First-principles data

Ti<sub>3</sub>VO<sub>8</sub> (C2/m, #12), +5.4% shear strain between [010] and [100]
functional: SevenNet-l3i5 (machine-learned potential)
energy relative to the unstrained structure: 8.509 meV atom⁻¹
shear stress σ<sub>s</sub>: 4.770 GPa

WMoSe4, sheet, +4% biaxial strain in its plane
functional: PBE
E<sub>vac</sub> − E<sub>VBM</sub>: 5.28 eV

K<sub>2</sub>TaNbO<sub>6</sub> (C2, #5)
functional: SevenNet-l3i5 (machine-learned potential)
V/N: 16.5 Å^3/atom

SnSi7C8 (P3m1)
functional: PET-OMAD-S (machine-learned potential)
V/N: 11.0 Å^3/atom